Calculated properties

## gaseous Cr(CO)4(SMe2), name: tetracarbonyl(dimethyl sulfide)chromium
r2SCAN-D4//ωB97X-D3(BJ) results
remark: not checked against measurements; the double hybrid and the other functionals disagree; a ground state's spin is unsure
adiabatic ionization energy: 7.30 eV

## gaseous V(tBu)Cl2, name: (tert-butyl)dichlorovanadium
ωB97M-V//ωB97X-D3(BJ) results
remark: not checked against measurements
adiabatic ionization energy: 7.93 eV

## gaseous Mo(C4H6)(CO)2, name: (butadiene)dicarbonylmolybdenum
CCSD(T)//ωB97X-D3(BJ) results
remark: not checked against measurements; a ground state's spin is unsure
adiabatic ionization energy: 7.17 eV

## gaseous Mn(iPr-amd)2, name: bis(N,N'-diisopropylacetamidinato)manganese
ωB97M-V//ωB97X-D3(BJ) results
remark: not checked against measurements
adiabatic ionization energy: 6.14 eV

## gaseous Hf(OMe)3(NMe3), name: trimethoxo(trimethylamine)hafnium
ωB97M-V//ωB97X-D3(BJ) results
remark: not checked against measurements
adiabatic ionization energy: 3.80 eV

## gaseous Se(NEtMe)2, name: bis(ethylmethylamido)selenium
r2SCAN-D4//ωB97X-D3(BJ) results
remark: not checked against measurements; the ion is at best metastable
adiabatic ionization energy: 6.84 eV